Computed values

Task: estimate the DFT (r2SCAN) result for Sr2Ag2ZrS5 (space group C2/m).
Answer: unit-cell edge length a 13.02 angstrom, lattice constant b 3.895 angstrom and cell parameter along the c axis 10.29 angstrom

Q: What does r²SCAN+SOC give for the neutral palladium vacancy (site 1 of 3) in La2Pd4GaAl3 (space group C222) (30-atom cell)?
A: The density of states within about 0.4 eV of the Fermi energy is 0.567 states/eV per atom.

Task: estimate the DFT (r2SCAN) result for chlorine on the oxygen site (5-fold site) in perovskite YTiO3 (space group Pnma) (1 in 24).
Answer: unit-cell edge length a 5.810 angstrom, lattice constant b 7.622 angstrom, cell parameter along the c axis 5.354 angstrom, doped-site bond distance d_avg, averaged over the 2 nearest neighbours 2.353 angstrom and relative variation of the volume per atom 3.035 %

Q: What does hybrid DFT (HSE06) give for the neutral rhodium vacancy (6-fold site) in Lu4Rh7Ge6 (space group Im-3m) (34-atom cell)?
A: The density of states within about 0.4 eV of the Fermi energy is 0.393 states/eV per atom.

Task: estimate the DFT (r2SCAN) result for ZnCd5Se3S3 (space group Pm).
Answer: reciprocal of the direction-averaged inverse hole effective mass 0.314 mₑ

Q: What does vdW-DF-cx give for Sr4TaSbN2O6 (space group Amm2) (remark: doubtful: it includes the strain energy of another functional's geometry)?
A: The ΔE_mix vs. Cmcm Sr2TaNO3 and Cmcm Sr2SbNO3 is -26.47 meV/atom.

Q: What does DFT (LDA) give for the Sc3Cu3SiGe2(10-10) surface (space group P-62m) (5.6 Å film) (remark: doubtful: it includes the strain energy of another functional's geometry)?
A: The E_surf is 2.02 J/m2.

Q: What does DFT (r2SCAN) give for Co substituting for Ge (4-fold site) in Ge3N4 (space group I41/amd) (1 in 12) (remark: doubtful: the moment doesn't fit the electron count, so bands are partly filled on this k-mesh)?
A: The net spin magnetic moment per cell is 4.549 Bohr magnetons and the max. atomic spin moment ms is 2.836 Bohr magnetons.

Q: What does hybrid DFT (HSE06) give for the La3GeS2(0 0 1) surface (space group Immm) (6.3 Å film) (remark: doubtful: it includes the strain energy of another functional's geometry)?
A: The E_surf is 0.88 J/m2.

Task: estimate the MS-B86bl result for V substituting for Si (site 2 of 4) in SiO2 (space group P1) (1 in 16) (remark: doubtful: it includes the strain energy of another functional's geometry).
Answer: substitutional energy 1.97 eV

Task: estimate the DFT (r2SCAN) result for InAl2N2P (space group Cm).
Answer: unit-cell edge length a 12.79 angstrom, lattice constant b 3.484 angstrom and cell parameter along the c axis 8.258 angstrom

Q: What does r²SCAN+SOC give for BaCaPt (space group P4/nmm)?
A: The E_form is -0.68 eV per atom.

Task: estimate the PBEsol+DMFT result for the Mn2FeAs(1 1 0) surface (space group F-43m) (4.0 Å film).
Answer: long-time d-shell moment in the paramagnet (maximum over sites) 3.802 Bohr magnetons and largest instantaneous d-electron local moment 3.901 Bohr magnetons

Q: What does DFT (r2SCAN) give for PbMn2O6 (space group P-31m) (remark: not the ground state)?
A: The average volume per atom is 10.7 Å³/atom.

Q: What does r²SCAN+SOC give for zinc on the magnesium site (site 1 of 2) in SrMg2Rh (space group R3m) (1 in 16)?
A: The density of states within about 0.4 eV of the Fermi energy is 0.470 states/eV per atom.

Q: What does HSE12s give for a neutral Sb vacancy in CaScSb (space group P4/nmm) (24-atom cell)?
A: The density of states within about 0.4 eV of the Fermi energy is 0.568 states/eV per atom.